Computed values

Crystal & Case & Theory & Remark & Ru 3d5/2 binding energy shift relative to the substrate peak [eV] \\
\hline
bare RuAl(110) surface & surface Ru atom (bonded to H, 6 Al and 4 Ru, and to C of the adsorbate; 0.1 Å above the adsorbate-free surface's top heavy atom) beside intact adsorbed CoCp2, coverage 1.00 per nm² & RPBE ΔSCF on r2SCAN+rVV10 geometries & its lab check passed, but had no case like this; partly dissociated, with a bond stretched by over 18%; may be in another magnetic state; at best metastable, as a reacted form is lower & 0.20 \\